Computed values

Formula	Symmetry	Method	InSnI3–InSnBr3 mixing energy (C2/m endmembers as reference) [meV/atom]
InSnI2Br	Cm, #8	r2SCAN+SOC	5.217